Computed values

According to HSE06, a C dangling bond (backed by three Si) near the interface of nitrided SiO2 on 4H-SiC(11-20) (0.8 Å on the 4H-SiC side of interface 1) (remark: one site in one model; one charge is only metastable; this method failed its lab check) has a transition level above valence band of 4H-SiC (+1/0) of -0.40 eV, a transition level below conduction band of 4H-SiC (+1/0) of 3.53 eV, a transition level above valence band of amorphous SiO2 (+1/0) of 2.14 eV and a transition level below conduction band of amorphous SiO2 (+1/0) of 5.34 eV.